DFT results

According to r2SCAN+D3(BJ), HfCl3 (P63/mcm) (at 1.5 GPa) has a relative volume variation of -7.116 %. At the PBE+D3(BJ) level, Cu2PI (P-6m2, #187) (at 3 GPa) shows a relative volume variation of -5.883 %. At the PBE level, PbHgSe2 (R-3m, #166) (at 3 GPa) shows a relative volume variation of -5.094 %. At the rev-vdW-DF2 level, hexagonal BN (at 6 GPa) shows a relative volume variation of -10.20 %. At the rev-vdW-DF2 level, PbSiCSn (P3m1, #156) (at 2 GPa) shows a relative volume variation of -2.681 %. According to PBEsol, Be2RuPt (P4/mmm, #123) (at 8 GPa) has a relative volume variation of -3.092 %. At the PBEsol level, YInN2 (P-3m1, #164) (at 6 GPa) shows a relative volume variation of -3.197 %. At the PBEsol level, Ca2ScNbO6 (P4/mmm, #123) (at 4.5 GPa) shows a relative volume variation of -2.526 %.